Computed values

We ran LDA+U on SrNiCl6 in R-3, no. 148 (remark: without LO-TO splitting) and found that its highest zone-center phonon frequency is 380 cm⁻¹.
We ran PET-MAD-S 1.6+D3(BJ) (machine-learned potential) on BeHg3Se2Te2 in Cmm2, no. 35 (remark: without LO-TO splitting) and found that its highest zone-center phonon frequency is 479 cm⁻¹.